We ran r²SCAN on the γ-line for a rigid shift of 1/2[1-10] on the (111) plane of cadmium(II) telluride in F-43m (shuffle plane, p-type with a carrier density of 10×10²⁰ cm⁻³) (remark: not checked against measurements) and found that its unstable stacking fault energy (also relaxed sideways) is 390 mJ/m² and its fraction of the slip at the energy's maximum (also relaxed sideways) is 0.5.
When the band of the rock of CH3 bonded to N (mixed with the rock of CH3 bonded to C; rock of CH2 bonded to C and N; the higher in wavenumber of 2 such; 5 modes per cell) at the reacting site after the step Hf(NEtMe)4 → Hf(NEtMe)3* + NEtMe* on bare α-quartz SiO2(0001), closed by siloxane bridges (1.4 nm² cell) is calculated with r2SCAN+rVV10 (remark: such values missed their lab check in r2SCAN+rVV10; the product may have lower forms), the harmonic wavenumber of the band's lowest mode is 1184 cm-1 and the harmonic wavenumber of the band's highest mode is 1242 cm-1.
When a titanium interstitial (Ti_i) in gallium(III) antimonide (chemical potentials referenced to the elemental phases) is calculated with rev-vdW-DF2 with HSE06 band edges (remark: an unsure finite-size correction; a lower state may be missing; not checked against measurements), the formation energy with Fermi level in mid gap is 1.45 eV and the most stable charge with Fermi level in mid gap is 1 e.
We ran B2GP-PLYP-D3(BJ)//ωB97X-D3(BJ) on the production of CF3⁻ plus CF2Br by dissociative attachment of a free electron to vapor-phase C2F5Br (parent molecule: bromopentafluoroethane) (remark: not checked against measurements) and found that its thermochemical threshold energy at 0 K is 2.14 eV.
When atomic H adsorbed on InP(100)-(2×2), ending in P dimers with one H each (adsorbate surface density 0.72 × 10¹⁸ m⁻²) is calculated with RPBE-D3//r2SCAN+rVV10 (remark: not checked against measurements; a self-trapped state could be lower; the gap nearly closes, so it's sensitive to the cell and method), the adsorption energy (negative if bound) is -1.66 eV and the adsorption energy (against half a free H2 molecule) is 0.63 eV.
We ran r2SCAN+rVV10 on the band of the bend of GeH bonded to two Ge and Si (2 modes per cell) at the reacting site before the step Si-H* + Hf(NMe2)4 → Si-Hf(NMe2)3* + HNMe2 on Si0.5Ge0.5(100)-(2×1), with one H on each dimer atom (1.2 nm² cell) (remark: one random arrangement of the alloy) and found that its harmonic wavenumber of the band's lowest mode is 556 cm-1 and its harmonic wavenumber of the band's highest mode is 561 cm-1.
We ran HSE06 (relaxed in HSE06) on O interstitial in low-density amorphous InGaZnO4 (5.53 g/cm³) (at a site where it rests at charge 0 as a peroxide ion, with O bonded to Zn at 1.89 Å, In at 2.10 Å, and O bonded to Ga at 1.88 Å, Zn at 2.13 Å) (remark: a learned potential made the glass; not checked against measurements, and a related check on crystals missed; one site in one model; includes a lasting rearrangement of the glass) and found that its transition level below conduction band (0/-1) is 0.55 eV, its transition level below conduction band (-1/-2) is 1.22 eV, its transition level above valence band (0/-2) is 1.60 eV, its transition level above valence band (0/-1) is 1.93 eV and its transition level above valence band (-1/-2) is 1.27 eV.
We ran rev-vdW-DF2 on the reaction Al(CH3CH(CH2)CH3)2(iPr-amd)* → Al(CH3CH(CH2)CH3)(iPr-amd)* + CH3CH(CH2)CH3* on Al/Ni-terminated NiAl(110) (iPr-amd: N,N'-diisopropylacetamidinate) (remark: this method puts whole depositions too far uphill) and found that its reaction energy (each species adsorbed separately) is -0.41 eV.
When a vacancy of Ga next to interstitial H in wurtzite GaN in P63mc (charge +1, spin 3/2, about Cs symmetry, nucleus: Ga with 4 N at 1.93 to 1.95 Å, 1.94 Å from the atom with the most spin, mean of 2 alike) is calculated with DD-PBE0 on HSE06 geometries (remark: a state with opposed spins is lower; the ground state is unsure), the quadrupole coupling eQVzz/h of ⁶⁹Ga is 12.7 MHz and the net spin on the atom (in its Voronoi cell) is -0.004 electrons.
When a Ti atom (bonded to 5 N at 2.05 to 2.15 Å and 1 O at 2.21 Å; in the electrode's outer plane) in a stack of amorphous Ta2O5 between TiN(001) electrodes is calculated with PBEsol ΔSCF on r2SCAN geometries (remark: atoms' shifts narrowly missed their lab check; one small model of the interface), the core-level Ti 2p3/2 binding energy (from the Fermi level, calibrated to one measured line) is 455.76 eV, the core-level Ti 2p binding-energy shift (relative to the mean line inside the electrode) is 0.20 eV, the initial-state part of the Ti 2p shift (relative to the mean line inside the electrode) is 0.21 eV and the final-state (screening) part of the Ti 2p shift (relative to the mean line inside the electrode) is -0.01 eV.
When sulfur at a substitutional site (S_Si) in elemental silicon (charge +1, spin 1/2, about C3v symmetry, nucleus: Si with 3 Si at 2.35 Å and 1 S at 2.42 Å, 3.97 Å from the atom with the most spin) is calculated with DD-PBE0 on HSE06 geometries, the net spin on the atom (in its Voronoi cell) is 0.095 electrons.
We ran RPBE//r2SCAN+rVV10 on the removal of one surface atom as H2O(g) on rearranged, initially bare monoclinic HfO2(001) surface at an adsorbed HBr coverage of 2.8 nm⁻² (1.05 nm² slab cell) (remark: not checked against measurements; an upper bound) and found that its removal energy (at the easiest site found, with any ligands taken from the surface) is 1.04 eV.
When the gas-phase dissociation Mo(NtBu)H2 → MoH2 + NtBu is calculated with r2SCAN-D4//ωB97X-D3(BJ) (remark: not checked against measurements), the bond dissociation energy at 0 K is 4.31 eV.
We ran ωB97M-V//ωB97X-D3(BJ) on the gas-phase dissociative ionization e⁻ + Al(Me-amd) → Al + Me-amd⁺ (rearranged) + 2 e⁻ (Me-amd: N,N'-dimethylacetamidinato) (remark: not checked against measurements) and found that its thermochemical threshold energy at 0 K is 12.59 eV.
When amorphous Ta4N with one added Cu atom (inserted into the largest voids, then relaxed, average over sites) is calculated with PBEsol on r2SCAN geometries (remark: not checked against measurements; a learned potential made the glass), the solution energy (against bulk Cu) is -0.33 eV.
We ran HSE on B migration by the interstitial mechanism in zinc-blende GaAs in F-43m (path: the lowest for long-range travel, charge +1) (remark: a rival form or path lies close; the same calculation in r2SCAN missed its lab check) and found that its lowest principal value of the saddle's elastic dipole less the ground state's orientation average (positive if it expands the crystal) is -6.1 eV, its middle principal value of the saddle's elastic dipole less the ground state's orientation average (positive if it expands the crystal) is 0.1 eV and its highest principal value of the saddle's elastic dipole less the ground state's orientation average (positive if it expands the crystal) is 8.3 eV.
We ran scalar-relativistic PBE0 on a pair of neutral Ge and In atoms in vacuum (lowest electronic state obtained, classical binary collision, repulsive part of the potential only, energy in the centre-of-mass frame) (remark: not checked against measurements) and found that its momentum-transfer cross section (at 100 eV) is 4.50 Å², its momentum-transfer cross section (at 300 eV) is 2.91 Å² and its momentum-transfer cross section (at 1000 eV) is 1.61 Å².
We ran transition-state theory with Eckart tunneling on PW6B95-D3(BJ)//ωB97X-D3(BJ) on the vapor-phase conversion of TaBr5 and SiH2Cl2 into TaHBr4 and SiHBrCl2 by exchange of ligands (remark: not checked against measurements) and found that its log10 of the rate constant in cm³ molecule⁻¹ s⁻¹ (100 °C, high-pressure limit) is -23.3, its log10 of the rate constant in cm³ molecule⁻¹ s⁻¹ (200 °C, high-pressure limit) is -21.6, its log10 of the rate constant in cm³ molecule⁻¹ s⁻¹ (300 °C, high-pressure limit) is -20.5 and its log10 of the rate constant in cm³ molecule⁻¹ s⁻¹ (400 °C, high-pressure limit) is -19.7.
When the reaction HfCl4 → HfCl3* + Cl* at a full inhibitor layer of 3-hexyne (bound by hexyne + H* → C6H11*; 2.8 per nm²), less one molecule per cell, on Cu2O(100) with 5.6 bridging OH per nm² (a model of copper's native oxide) (1.43 nm² cell, gas at 10 Pa) is calculated with transition-state theory on r2SCAN+rVV10 (remark: not checked against measurements; from a constrained structure, not a true saddle; with estimated vibrations), the log10 of the prefactor of the reaction from the adsorbed state in s⁻¹ (250 °C) is 13.2 and the log10 of the rate constant of the reaction from the adsorbed state in s⁻¹ (250 °C) is 11.5.
When an ordered monolayer of the sulfonic acid C4H10O3S (R-SO3H → RSO3* + ½ H2, R = butyl) on pristine (0001) facet of Co (1-molecule cell, 3.17 molecules/nm²) is calculated with optB88-vdW on rev-vdW-DF2 geometries (remark: not checked against measurements; uncertain by about 0.2 μB), the change in the ferromagnetic slab's spin moment on coating is -0.1 μB per molecule.
We ran scalar-relativistic MP2 on a pair of neutral V and I atoms in vacuum (unrestricted formalism, lowest electronic state obtained) (remark: unlike r2SCAN's) and found that its net number of unpaired spins (1.1 Å apart) is 0.00 and its net number of unpaired spins (1.6 Å apart) is 2.
When an In atom (neighbours O at 2.05, 2.10, 2.11, 2.11 and 2.22 Å; nearest metal In at 3.16 Å; 4.99 Å from the defect) at an O vacancy (charge +1; the missing O was bonded to 2 In and 2 Ga; nearest metals Ga at 1.8 Å, Ga at 2.2 Å, In at 2.5 Å, In at 2.6 Å and In at 3.6 Å) in amorphous In-Ga-O with In:Ga = 3:1 is calculated with r²SCAN (remark: a learned potential made the glass; it may ionize in a larger cell; this form is never the stable one in HSE06), the net s spin on the atom (in its PAW sphere) is 0.007 electrons, the net p spin on the atom (in its PAW sphere) is 0.002 electrons and the net d spin on the atom (in its PAW sphere) is 0.001 electrons.
When H loss from cyclo[C(CH2CH3)CH2CH2CH2CH2CH]* to the surface, giving cyclo[C(CH2CH3)CH2CH2CH2CHCH]* + H*, on Ru(0001) is calculated with harmonic transition-state theory on r2SCAN+rVV10//rev-vdW-DF2 (remark: the same calculation in rev-vdW-DF2 missed its lab check on barriers), the log10 of the forward rate constant in s⁻¹ (200 °C) is 12.7, the log10 of the forward rate constant in s⁻¹ (300 °C) is 12.8, the log10 of the forward rate constant in s⁻¹ (400 °C) is 12.8, the log10 of the backward rate constant in s⁻¹ (300 °C, per site at unit coverages) is 6.0 and the log10 of the reaction probability per collision from the gas (300 °C) is 0.0.
When gaseous Hf(MeCp)2Me⁻ (anion of: methylbis(methylcyclopentadienyl)hafnium) is calculated with ωB97M-V//ωB97X-D3(BJ), the ground-state spin multiplicity is 1.